r²SCAN, against HSE06's band edges predicts that V_{O} in Ba2Ta6O15(TeO3)2 (C2/m) has an oxygen vacancy donor level below the conduction band minimum of 0.83 eV and an energy separation between the deepest defect level and the nearest band edge of 0.83 eV. r²SCAN, against HSE06's band edges gives V_{O} in BiScO3 (R3c) an oxygen vacancy donor level below the conduction band minimum of 1.64 eV, an energy separation between the deepest defect level and the nearest band edge of 1.64 eV and an acceptor level position above E_v of 3.30 eV.